Calculated properties

Si3H8* on TaSi2(10-12) (Si-terminated) with 6.5 I per nm² pre-adsorbed, 1.53 nm² cell; rev-vdW-DF2 (remark: this method missed its lab check on clean surfaces; the surface itself rearranges; an adsorbed state may be short-lived; it may split as it lands; the search may have missed a lower arrangement of the layer); energy of adsorption (negative = exothermic): -0.47 eV
NH3 adsorption on GaN(10-10) bearing Ga–NH2 and N–H terminations, one per top atom, coverage 1.01 per nm², intact; r2SCAN+rVV10 (remark: not checked against measurements); adsorption energy, defined as E(adsorbate/surface) − E(surface) − E(free adsorbate): -0.41 eV
atomic O adsorbed on α-cristobalite SiO2(101) with 4.9 F per nm², coverage 0.61 per nm²; rev-vdW-DF2//r2SCAN+rVV10 (remark: not checked against measurements; a bond of the surface opens); adsorption energy, defined as E(adsorbate/surface) − E(surface) − E(free adsorbate): -1.44 eV; ΔE_ads relative to ½ O2(g): 1.64 eV
bis(1-dimethylamino-2-propoxo)copper adsorbed on bare Cu(111), coverage 0.67 per nm², intact; r2SCAN+rVV10 (remark: this method missed its lab check; partly dissociated, with a bond stretched by over 18%); adsorption energy, defined as E(adsorbate/surface) − E(surface) − E(free adsorbate): -2.81 eV